Calculated properties

| Compound | Space group | Case | Theory | Remark | Result |
|---|---|---|---|---|---|
| Ge5STe4 | I4/mmm, #139 | - | PET-OMat-S (machine-learned potential) | - | volume 26 Å³/atom |
| BaSr2Mn3O9 | P63/mmc, #194 | - | PBE+U | - | magnetic moment 0.0 μB/atom |
| HgSnN2 | R3m, #160 | +2.4% uniaxial strain along [11-20], other dimensions held | revPBE | - | calculated band gap 0.0 eV |
| VMn | Pm-3m | +3.6% shear strain between [001] and [110] | DFT-PBE | doubtful | density of states within about 0.2 eV of the Fermi level 0.364 states/eV per atom |